Simulation summary

According to r2SCAN+rVV10, HgCd7Se7Te (space group P3m1) has a theoretical E_gap (HOMO-LUMO) of 0.175 eV.

At the WC level, In2PSb (space group Pm) shows a theoretical E_gap (HOMO-LUMO) of 0.000 eV.

According to r2SCAN+D3(BJ), N on the O site (NO) in Cd2OS (space group P3m1) (with 11.1% nitrogen) has a theoretical E_gap (HOMO-LUMO) of 0.000 eV.

According to r2SCAN+rVV10+SOC, Sb substituting for Sn in SrSn2As2 (space group R-3m) (1 in 14) has a theoretical E_gap (HOMO-LUMO) of 0.000 eV.

According to WC, vanadium on the Ca site in scheelite WCaO4 (1/8 substitution) has a theoretical E_gap (HOMO-LUMO) of 0.791 eV.

According to HISS, Cl on the Se site (ClSe) in stannite CdCu2GeSe4 (space group I-42m) (1/16 substitution) has a theoretical E_gap (HOMO-LUMO) of 0.793 eV, a cell spin magnetic moment of 1 μB and a maximum site-projected spin moment of 0.221 μB.

At the HSE12s level, perovskite TiYO3 shows a theoretical E_gap (HOMO-LUMO) of 2.931 eV and a maximum site-projected spin moment of 0.755 μB. When it is measured, the ordered moment is 0.77 μB (powder, for Ti, low temperature, neutron diffraction).

At the HISS level, MoGe5N8 (space group Pm) (middle one of the dopant pairs) shows a theoretical E_gap (HOMO-LUMO) of 1.089 eV, a cell spin magnetic moment of 2 μB and a maximum site-projected spin moment of 1.824 μB.

According to HSE, the neutral Ni vacancy (VNi) (7-fold site) in NiHfSi (space group R-3m) (cell size N_atoms = 36) has a theoretical E_gap (HOMO-LUMO) of 0.039 eV.

According to DD-RSH-CAM, Pt on the Al site (PtAl) in α-Al2O3 (1/16 substitution) has a theoretical E_gap (HOMO-LUMO) of 4.047 eV, a cell spin magnetic moment of 1 μB and a maximum site-projected spin moment of 0.592 μB.

According to r²SCAN, P on the N site (PN) (next to 4 In, 1 Sc and 1 Y) in In2ScYN4 (space group Cmmm) (1/16 substitution) has a theoretical E_gap (HOMO-LUMO) of 0.000 eV.

According to DFT-LDA, the neutral As vacancy (VAs) (site 3 of 3) in Ga5InAs3Sb3 (space group Pmm2) (cell size N_atoms = 24) has a theoretical E_gap (HOMO-LUMO) of 0.000 eV.

According to r2SCAN+D3(BJ), Cl on the S site (ClS) in Sn3HfS2Se6 (space group P2/m) (1/4 substitution) has a theoretical E_gap (HOMO-LUMO) of 0.000 eV.

At the HSE level, Sb substituting for Bi (6-fold site) in pilsenite (Bi4Te3) (space group R-3m) (6.25% Sb) shows a theoretical E_gap (HOMO-LUMO) of 0.000 eV.

According to DD-r2SCANH, a neutral Li-on-Ti antisite (LiTi) in TiLiNO (space group Pmmn) (cell size N_atoms = 32) has a theoretical E_gap (HOMO-LUMO) of 0.000 eV.

According to TASK, Pt substituting for Mg in wurtzite MgSe (space group P63mc) (1 in 24) has a theoretical E_gap (HOMO-LUMO) of 0.842 eV.

According to HSE06+D3(BJ), a neutral S-on-Mo antisite (SMo) in SnMo2WS8 (space group P-6m2) (cell size N_atoms = 48) (remark: doubtful: the run may have ended in a false, metastable or unconverged electronic or spin state) has a theoretical E_gap (HOMO-LUMO) of 0.025 eV.

At the HSE level, the neutral Ge vacancy (VGe) in Mg8SiGe3 (space group Pm-3m) (cell size N_atoms = 24) (remark: doubtful: a hybrid seldom loses a moment, so this one has probably kept a false state from its start) shows a theoretical E_gap (HOMO-LUMO) of 0.000 eV, a cell spin magnetic moment of 0.000 μB and a maximum site-projected spin moment of 0.000 μB.

At the HSE level, Sb on the Be site (SbBe) in BeCN2 (space group I-42d) (1/12 substitution) shows a theoretical E_gap (HOMO-LUMO) of 1.958 eV, a cell spin magnetic moment of 1 μB and a maximum site-projected spin moment of 0.565 μB.

According to LDA+U, Cd7MgO8 (space group P3m1) has a theoretical E_gap (HOMO-LUMO) of 0.074 eV.

According to HSE, a neutral P-on-Sb antisite (next to 3 Ga and 1 In) in In2Ga3P3Sb2 (space group Cm) (30-atom cell) has a theoretical E_gap (HOMO-LUMO) of 0.154 eV.

According to WC, Zn substituting for Ga in GaBAs2 (space group P3m1) (1 in 9) has a theoretical E_gap (HOMO-LUMO) of 0.000 eV.

At the r²SCAN level, Sb substituting for P (site 4 of 4) in Al6NP4As (space group Pm) (1 in 8) shows a theoretical E_gap (HOMO-LUMO) of 0.082 eV.

According to DD-RSH-CAM, CrLi2Cl4 (space group C2/c) (remark: not the ground state) has a theoretical E_gap (HOMO-LUMO) of 6.473 eV and a maximum site-projected spin moment of 3.672 μB.